DFT results

At the PBEsol ΔSCF on r²SCAN+rVV10 geometries level, a surface Ir atom (bonded to 9 Ir, and to Mo of the adsorbate; 0.1 Å above the adsorbate-free surface's top heavy atom) beside the adsorbed product of the step MoO2Cl2 → MoOCl2* + O* on bare (111)-oriented iridium surface (coverage 0.98 per nm²) (remark: its lab check passed, but had no case like this; the product may have lower forms) shows a core-level Ir 4f7/2 binding energy (from the Fermi level, calibrated to one measured line) of 60.77 eV and a core-level Ir 4f7/2 binding-energy shift (relative to the substrate's own line) of -0.04 eV.